Crystal; Case; Functional; Remark; Result
bare TiN(100) slab; "reaction [C5H7O2]* + Mo(CO)6 → [C5H7O2]Mo(CO)5* + CO at a full inhibitor layer of acetylacetone (enol) (bound by Hacac → C5H7O2* + ½ H2; 3.4 per nm²), less one molecule per cell,, in-plane cell area 1.78 nm²"; rev-vdW-DF2//r2SCAN+rVV10; "not checked against measurements; from a constrained structure, not a true saddle"; "transition-state energy relative to the separated reactants 2.15 eV; activation energy from the adsorbed state 2.40 eV"
amorphous HfO2 with 6.7 OH per nm²; "reaction Hf(NO3)4 → Hf(NO3)3* + NO3* at a full inhibitor layer of aniline (bound by aniline + OH* → C6H6N* + H2O; 4.2 per nm²), less one molecule per cell,, 1.19 nm² cell"; HSE06-D3(BJ)//r2SCAN+rVV10; "not checked against measurements; from a constrained structure, not a true saddle; one patch of a glass that a learned potential made"; "transition-state energy relative to the separated reactants 0.02 eV; activation energy from the adsorbed state 0.80 eV; shift of the transition-state energy by the inhibitor, inhibited less uninhibited surface, each at its best site 2.30 eV"
bare (111) face of copper; "reaction RuCpEt(CO)2 → Ru(C5H5)Et(CO)* + CO* (RuCpEt(CO)2 = dicarbonyl(cyclopentadienyl)(ethyl)ruthenium) at a full inhibitor layer of butanethiol (bound by BuSH → C4H9S* + ½ H2; 6.1 per nm²), in-plane cell area 1.48 nm²"; r2SCAN+rVV10; "not checked against measurements; a surface atom is drawn up, over an unknown barrier; from a constrained structure, not a true saddle; its electronic state is in doubt"; "transition-state energy relative to the separated reactants 3.64 eV; activation energy from the adsorbed state 4.02 eV; shift of the transition-state energy by the inhibitor, inhibited less uninhibited surface, each at its best site 4.35 eV"
amorphous SiO2 surface with an OH density of 4.1 nm⁻²; "reaction O-H* + Ir(acac)3 → O-Ir(acac)2* + Hacac (Ir(acac)3 = tris(acetylacetonato)iridium) at a full inhibitor layer of (dimethylamino)trimethylsilane (bound by SiMe3(NMe2) + H* → SiC3H9* + C2H7N; 2.8 per nm²), less one molecule per cell,, in-plane cell area 1.45 nm²"; HSE06-D3(BJ)//r2SCAN+rVV10; "not checked against measurements; from a constrained structure, not a true saddle; one patch of a glass that a learned potential made; the slab has a lower form; the top may be a constrained point on the way into the layer"; transition-state energy relative to the separated reactants 0.70 eV
amorphous Al2O3 with 7.2 OH per nm²; "reaction [C6H5N]H* + MoO2(acac)2 → [C6H5N]MoO2(acac)* + Hacac (MoO2(acac)2 = bis(acetylacetonato)dioxomolybdenum) at a full inhibitor layer of aniline (bound by aniline + OH* → C6H6N* + H2O; 4.5 per nm²), less one molecule per cell,, 1.11 nm² cell"; optB88-vdW//r2SCAN+rVV10; "not checked against measurements; one patch of a glass that a learned potential made; the slab has a lower form"; "transition-state energy relative to the separated reactants 0.48 eV; ΔE_rxn (separated reactants → adsorbed products) -0.77 eV; overall reaction energy, separated reactants to separated products -0.10 eV"
bare (0001) face of ruthenium; "reaction [C2H5S]* + Hf(NMe2)4 → NMe2* + [C2H5S]Hf(NMe2)3 (Hf(NMe2)4 = tetrakis(dimethylamido)hafnium) at a full inhibitor layer of diethyl disulfide (bound by Et2S2 → 2 C2H5S*; 2.5 per nm²), in-plane cell area 1.57 nm²"; r2SCAN+rVV10; "not checked against measurements; from a constrained structure, not a true saddle"; "transition-state energy relative to the separated reactants 1.09 eV; activation energy from the adsorbed state 1.78 eV"
amorphous MoO3 with an OH density of 4.1 nm⁻², as a model of native Mo oxide; "reaction O-[C4H12NSi]* + MoCl5 → O-MoCl4* + [C4H12NSi]Cl at a full inhibitor layer of bis(dimethylamino)dimethylsilane (bound by SiMe2(NMe2)2 + H* → SiC4H12N* + C2H7N; 2.0 per nm²), in-plane cell area 1.46 nm²"; optB88-vdW//r2SCAN+rVV10; "not checked against measurements; one patch of a glass that a learned potential made"; "transition-state energy relative to the separated reactants -0.13 eV; ΔE_rxn (separated reactants → adsorbed products) -0.57 eV; overall reaction energy, separated reactants to separated products -0.14 eV"
bare W(110); "reaction MoCl5 → MoCl4* + Cl* at a full inhibitor layer of (3-aminopropyl)triethoxysilane (bound by APTES → SiC7H18NO2* + C2H5O*; 1.3 per nm²), 1.48 nm² cell"; optB88-vdW//r2SCAN+rVV10; "not checked against measurements; from a constrained structure, not a true saddle; the reference layer relaxed to a lower form"; "transition-state energy relative to the separated reactants -4.12 eV; shift of the transition-state energy by the inhibitor, inhibited less uninhibited surface, each at its best site 1.88 eV"
Si0.5Ge0.5(100)-(2×1), with one H on each dimer atom; reaction Ge-H* + MoF6 → Ge-MoF5* + HF, 1.22 nm² cell; r2SCAN+rVV10; "this method missed its lab check on barriers; a higher saddle may lie on the way; one random arrangement of the alloy; the path was followed in a higher electronic state"; transition-state energy relative to the separated reactants 0.83 eV
OH-terminated disordered RuO2 layer on Ru(0001) at 3.8 OH/nm², modelling native ruthenium oxide; reaction Ru(chd)(CO)3 → Ru(chd)(CO)2* + CO (Ru(chd)(CO)3 = tricarbonyl(1,3-cyclohexadiene)ruthenium), in-plane cell area 1.57 nm²; optB88-vdW//r2SCAN+rVV10; "r2SCAN+rVV10 missed its lab check on barriers; a structure isn't fully relaxed; its electronic state is in doubt; one patch of a glass that a learned potential made; other bonds change too"; "transition-state energy relative to the separated reactants -0.18 eV; largest barrier from any local minimum along the path 1.15 eV"
bare C54-TiSi2(001); reaction Hf(MeCp)2Me(OMe) → Hf(MeCp)2Me* + OMe* (Hf(MeCp)2Me(OMe) = methoxo(methyl)bis(methylcyclopentadienyl)hafnium), 1.57 nm² cell; optB88-vdW//r2SCAN+rVV10; "r2SCAN+rVV10 missed its lab check on barriers; the saddle may be that of another motion; the slab has a lower form"; "transition-state energy relative to the separated reactants -1.57 eV; largest barrier from any local minimum along the path 0.77 eV"
bare (111) face of platinum; "reaction Ru(acac)2(CO)2 → C12H13O6Ru* + H* (by C-H scission; Ru(acac)2(CO)2 = bis(acetylacetonato)dicarbonylruthenium), in-plane cell area 1.67 nm²"; optB88-vdW//r2SCAN+rVV10; "r2SCAN+rVV10 missed its lab check on barriers; its electronic state is in doubt"; transition-state energy relative to the separated reactants -1.35 eV
wurtzite CoO(0001) with 5.7 bridging OH per nm² (a model of native cobalt oxide); "reaction Ru(tmm)(CO)3 → Ru(tmm)(CO)2* + CO (Ru(tmm)(CO)3 = tricarbonyl(trimethylenemethane)ruthenium) at a full inhibitor layer of aniline (bound by aniline + OH* → C6H6N* + H2O; 3.6 per nm²), less one molecule per cell,, in-plane cell area 1.40 nm²"; rev-vdW-DF2//r2SCAN+rVV10; "not checked against measurements; from a constrained structure, not a true saddle; this method nearly closes the oxide's gap"; "transition-state energy relative to the separated reactants 0.61 eV; activation energy from the adsorbed state 1.19 eV; shift of the transition-state energy by the inhibitor, inhibited less uninhibited surface, each at its best site -0.29 eV"
bare (110) face of molybdenum; "reaction [C4H7O]* + MoF6 → F* + [C4H7O]MoF5* at a full inhibitor layer of butanal (bound by butanal → C4H7O* + ½ H2; 5.9 per nm²), less one molecule per cell,, in-plane cell area 1.54 nm²"; optB88-vdW//r2SCAN+rVV10; "not checked against measurements; from a constrained structure, not a true saddle"; transition-state energy relative to the separated reactants -0.73 eV
hydroxylated monoclinic ZrO2(-111), with 4.5 bridging OH per nm²; "reaction [C2H5O]* + Ru(tmm)(CO)3 → [C2H5O]Ru(tmm)(CO)2* + CO (Ru(tmm)(CO)3 = tricarbonyl(trimethylenemethane)ruthenium) at a full inhibitor layer of ethanol (bound by EtOH + OH* → C2H5O* + H2O; 4.5 per nm²), 1.33 nm² cell"; rev-vdW-DF2//r2SCAN+rVV10; "not checked against measurements; an unconfirmed saddle"; "transition-state energy relative to the separated reactants 1.90 eV; activation energy from the adsorbed state 2.28 eV"
hydroxyl-covered hexagonal La2O3(0001) (OH coverage 10.0 nm⁻²); "reaction HfCl4 → HfCl3* + Cl* at a full inhibitor layer of aniline (bound by aniline + OH* → C6H6N* + H2O; 3.3 per nm²), in-plane cell area 1.20 nm²"; r2SCAN+rVV10; "not checked against measurements; from a constrained structure, not a true saddle; other bonds change too; the slab has a lower form; the surface has many forms, and lower ones may exist; the top may be a constrained point on the way into the layer"; "transition-state energy relative to the separated reactants 0.03 eV; shift of the transition-state energy by the inhibitor, inhibited less uninhibited surface, each at its best site 3.22 eV"